Computed values

Cs2SnPbCl3Br3 (Pm) (under an applied pressure of 4.5 GPa) was studied in PBE, where its unit-cell edge length a equals 7.713 angstrom, its unit cell dimension b equals 5.787 angstrom, its c equals 7.183 angstrom, its density equals 4.861 g/cc, its mean NN distance equals 2.905 angstrom and its change in cell volume equals -16.78 %.
Y5Al3O12 (P-1) was studied in RPBE, where its theoretical bandgap energy equals 5.30 eV.
Within PET-OMAD-S (machine-learned potential), ZrSi5N8 (I-4) (remark: without LO-TO splitting) is found to have an ω_max(Γ) of 952 1/cm.
CuCoPtNi (Pmmm) (-0.75% biaxial strain in the (100) plane) was studied in PBEsol, where its theoretical bandgap energy equals 0.00 eV.
Within PET-OMat-S (machine-learned potential), LiPdGaF6 (P-31c) (+1% isotropic strain within the (0001) plane) is found to have an E_strain of 0.759 meV/atom and a direction-averaged in-plane stress σ_ip (positive for tension) of 1.013 GPa.
Within r²SCAN+D3(BJ), MgSnO2 (I4mm) is found to have a theoretical direct gap E_g,dir of 2.571 eV.
Within PET-OMat-S (machine-learned potential), SnSi2C3 (Cm) is found to have a ΔH_f of 0.21 eV atom⁻¹.
hexagonal CdSe was studied in PBE+D3(BJ) (remark: doubtful), where its average high-frequency dielectric constant equals 8.070 and its direction-averaged n(0) equals 2.841. In the lab, it shows an electronic permittivity of 5.98 (wurtzite, averaged) and a refractive index of 2.55 (wurtzite, at 860 nm).